Simulation summary

[r2SCAN on r2SCAN+rVV10 geometries] (101) face of alpha-cristobalite SiO2 carrying 4.9 hydroxyls per square nanometre as single silanols, N atom (in C4H13N2O3Si; bonded to 2 C and Si; accepting an H bond from O) of the adsorbed product of the step O-SiH(NMe2)2* + O3 → O-Si(NMe2)2(OOOH)* (earlier: SiH(NMe2)3 binds at O-H and loses NMe2 as HNMe2), at a coverage of 0.61/nm² (remark: the product may have lower forms): Bader charge of N (ground state) = -1.54 e, Bader charge of N (with the core hole, counting its charge) = -1.33 e, adsorbate's gain of Bader electrons with the core hole (which overstates the charge transfer) = 0.12